Computed values

Compound; Space group; Case; Functional; Result
CaCdSn; P63mc; on the lattice of SrCdSn; rMS-RPBEl; DOS within ~0.2 eV of E_F 0.140 states/eV per atom
Al4Sc3Ge2; No. 189; -; DFT (PBEsol); "DOS within ~0.2 eV of E_F 0.498 states/eV per atom; shear modulus (VRH average) 53.24 GPa; VRH-averaged elastic modulus E 133.8 GPa; elastic tensor component C11 159.5 GPa; elastic tensor component C12 56.14 GPa; elastic tensor component C13 64.38 GPa"
AuPdRhZr; No. 47; +0.8% uniaxial strain along [010]; r2SCAN meta-GGA; "DOS within ~0.2 eV of E_F 0.200 states/eV per atom; average Fermi velocity 3.746 10⁵ m/s; strain energy per atom 0.595 meV per atom; uniaxial stress (+ tensile, − compressive) 1.453 GPa"
SnLa2N; No. 166; -; BEEF-vdW; "DOS within ~0.2 eV of E_F 0.431 states/eV per atom; average Fermi velocity 4.559 10⁵ m/s"
CuSbSe; No. 31; -; DFT-LDA; DOS within ~0.2 eV of E_F 0.332 states/eV per atom
Pd5Sn; C2/m; -; r2SCAN meta-GGA; DOS within ~0.2 eV of E_F 0.519 states/eV per atom
ZnRu2Y2; No. 71; -; vdW-DF-cx; DOS within ~0.2 eV of E_F 0.880 states/eV per atom
AlZn3Ca; No. 107; -; DFT-LDA; DOS within ~0.2 eV of E_F 0.428 states/eV per atom
InGa3BBi5; No. 160; -; r2SCAN meta-GGA; DOS within ~0.2 eV of E_F 0.123 states/eV per atom
SiGeSb; No. 164; -; HSE12s+SOC; DOS within ~0.2 eV of E_F 0.027 states/eV per atom
ordered W0.5Mo0.5Al; No. 6; on the lattice of WMoNi2; TM; DOS within ~0.2 eV of E_F 0.444 states/eV per atom
WZrGe2Si2; No. 99; -; HSE06 hybrid DFT; DOS within ~0.2 eV of E_F 0.222 states/eV per atom
Ag3Sb; Pmmn; +2.25% biaxial strain in the (010) plane, other dimensions held; HSE06 hybrid DFT; "DOS within ~0.2 eV of E_F 0.146 states/eV per atom; strain energy per atom 9.792 meV per atom; average in-plane stress (tensile positive) 3.283 GPa"
Hf3Si2; P4/mbm; +1% biaxial strain in the (001) plane; MS-PBEl; "DOS within ~0.2 eV of E_F 0.695 states/eV per atom; strain energy per atom 2.458 meV per atom; average in-plane stress (tensile positive) 2.174 GPa"
Hf2ZrCN2; P3m1; -1.5% uniaxial strain along [11-20]; r2SCAN meta-GGA; "DOS within ~0.2 eV of E_F 0.260 states/eV per atom; strain energy per atom 3.840 meV per atom; uniaxial stress (+ tensile, − compressive) -6.746 GPa"
PbAlP; No. 156; -; r2SCAN meta-GGA; DOS within ~0.2 eV of E_F 0.432 states/eV per atom
In3MgBa; No. 119; +1% biaxial strain in the (001) plane, other dimensions held; DFT (PBEsol); "DOS within ~0.2 eV of E_F 0.339 states/eV per atom; strain energy per atom 1.628 meV per atom; average in-plane stress (tensile positive) 0.862 GPa"
In3NAs2; No. 156; +3% uniaxial strain along [0001], other dimensions held; r2SCAN meta-GGA; "DOS within ~0.2 eV of E_F 0.125 states/eV per atom; strain energy per atom 8.827 meV per atom; uniaxial stress (+ tensile, − compressive) 3.879 GPa"
GaRhCuTi; No. 216; -; DFT-LDA; "DOS within ~0.2 eV of E_F 0.815 states/eV per atom; average Fermi velocity 2.801 10⁵ m/s"
In2NiAgAu2; No. 115; -; DFT (PBEsol); DOS within ~0.2 eV of E_F 0.512 states/eV per atom
SnMoW; No. 139; -; OFR2; DOS within ~0.2 eV of E_F 0.324 states/eV per atom
Hf2Si; No. 140; -; r2SCAN meta-GGA; DOS within ~0.2 eV of E_F 0.365 states/eV per atom
AlLaPtAu; R3m; -; r2SCAN meta-GGA; "DOS within ~0.2 eV of E_F 0.556 states/eV per atom; average Fermi velocity 5.801 10⁵ m/s; free-carrier plasma energy averaged over all directions 5.147 eV; ab-plane unscreened plasma frequency 5.755 eV; Drude plasma energy ħω_p along the c axis 3.635 eV; (ρλ)_avg over directions 13.04 10⁻¹⁶ Ω m²"
Cu4PtCa; No. 187; -; DFT (PBEsol); "DOS within ~0.2 eV of E_F 0.296 states/eV per atom; shear modulus (VRH average) 53.26 GPa; VRH-averaged elastic modulus E 139.7 GPa; elastic tensor component C11 180.1 GPa; elastic tensor component C12 81.69 GPa; elastic tensor component C13 89.43 GPa"
antiperovskite Sc3InN; Pm-3m; -1% uniaxial strain along [111]; DFT (PBEsol); "DOS within ~0.2 eV of E_F 0.457 states/eV per atom; strain energy per atom 1.136 meV per atom; uniaxial stress (+ tensile, − compressive) -2.155 GPa"
Mo4W3Nb2; No. 164; +1% biaxial strain in the (0001) plane; HLE17; DOS within ~0.2 eV of E_F 0.589 states/eV per atom
NiCo3V2; No. 65; -; r2SCAN+rVV10; DOS within ~0.2 eV of E_F 1.114 states/eV per atom
Al4AuAg3; No. 123; -; HISS+SOC; DOS within ~0.2 eV of E_F 0.206 states/eV per atom
In5RhLa; No. 123; -; DFT-LDA; DOS within ~0.2 eV of E_F 0.335 states/eV per atom
NbNi; Pmma; -; HSE06 hybrid DFT; "DOS within ~0.2 eV of E_F 0.726 states/eV per atom; average Fermi velocity 4.012 10⁵ m/s"
AgTi; No. 51; -; r2SCAN meta-GGA; "DOS within ~0.2 eV of E_F 0.732 states/eV per atom; average Fermi velocity 3.802 10⁵ m/s; spin polarisation near the Fermi level -0.82 %; largest single-site spin moment (m_max) 1.137 Bohr magnetons"
Au2LaSrP2; No. 164; -; rSCAN; DOS within ~0.2 eV of E_F 0.347 states/eV per atom